DFT results

Pt7ZnSc4 in No. 1, closely spaced dopants
functional: r2SCAN+SOC
electronic DOS in a window of about ±0.4 eV centered on the Fermi energy: 0.334 states/eV per atom

In3Hf2Mg in No. 65
functional: HSE06
remark: doubtful: it includes the strain energy of another functional's geometry
formation enthalpy: -0.24 eV per atom

gurimite (V2Ba3O8), Te-for-vanadium substitution, 12.5% Te doping
functional: r2SCAN
remark: doubtful: the cells may differ in a second way, such as a distortion that only some of them made, so their differences needn't come from the stated change
computed largest spacing between adjacent energy levels near the Fermi level: 2.256 eV
computed HOMO-LUMO gap: 1.143 eV
experiment: undoped V2Ba3O8 (rhombohedral, R-3m): optical gap 4.0 eV (fundamental absorption boundary, optical absorption)

AlGa5Mg6 in No. 71, neutral Mg vacancy (next to 2 Al, 6 Ga and 4 Mg), 36 atoms per supercell
functional: PBEsol
electronic DOS in a window of about ±0.4 eV centered on the Fermi energy: 0.368 states/eV per atom

delafossite CoPdO2, Nb-for-Co substitution, 25% Nb doping
functional: PBEsol
cell length a: 2.871 Å
length of lattice vector c: 18.06 Å
mean dopant–neighbour distance over the 6 closest atoms: 2.031 Å
per-atom volume change ΔV/V0: 6.546 %

InAgGeS4 in No. 82, Cl-for-S substitution, substituted fraction x = 1/20
functional: r2SCAN+D3(BJ)-ATM
remark: doubtful: it includes the strain energy of another functional's geometry
energy of substitution: 0.43 eV

PdFr2H6 in No. 225
functional: PET-MAD-S 1.6 (machine-learned potential)
shear modulus (VRH average): 4.07 GPa
VRH Young's modulus: 10.59 GPa
elastic stiffness c11: 17.73 GPa
elastic stiffness c12: 4.54 GPa
elastic stiffness c44: 2.91 GPa
Poisson's ratio (Hill): 0.302

Au4Ni5 in No. 139
functional: PBEsol
net magnetic moment μ: 0.21 μB per atom

tetragonal scheelite VBiO4, Zn-for-Bi substitution, 25% Zn doping
functional: r2SCAN
computed largest spacing between adjacent energy levels near the Fermi level: 2.247 eV
computed HOMO-LUMO gap: 0.000 eV

HMnNiO3 in No. 36, neutral Ni vacancy, 24 atoms per supercell, pure elements as reference
functional: PBEsol
remark: doubtful
formation energy: 0.58 eV

GaNb2N in No. 194
functional: r2SCAN
remark: doubtful: it includes the strain energy of another functional's geometry
formation enthalpy: -0.79 eV per atom

Nb5Fe in Cmmm, (100) surface, 4.5 Å film
functional: MS-B86bl
electronic DOS in a window of about ±0.2 eV centered on the Fermi energy: 1.328 states/eV per atom
DOS spin polarization near EF: -3.64 %
largest on-site spin moment: 0.666 μB